DFT results

HSE06 hybrid DFT gives substitutional hydrogen on an oxygen site (H_O) in amorphous InGaZnO4 (4-site average, 3 In + 1 Zn coordination, E_F = E_C, ½O2 and ½H2 references) (remark: a learned potential made the glass; not checked against measurements) a formation energy in charge state +1 of 3.39 eV.